Calculated properties

Crystal, Space group, System, Method, Result
CoVO4(001) slab, #12, 17.8 Å thick, DFT-r2SCAN, ionization potential 6.2 eV
Tl2HfSe3(010) slab, #11, 4.0 Å thick, DFT-HSE06, ionization potential 5.9 eV
layered LiRhO2(11-20) slab, -, 9.1 Å thick, DFT-HSE06, theoretical Eg (direct) 1.143 eV
MgCd4HgTe6, #8, "Cl dopant on a Te site (site 1 of 6), substituted fraction x = 1/18", DFT-r2SCAN, substitution energy E_sub 0.3 eV